DFT results

crystal, symmetry, method, remark, highest phonon wavenumber at q = 0 (without LO–TO splitting) [cm-1]
Mg4AgAl, I422, PET-OMAD-S (machine-learned potential), without LO-TO splitting, 323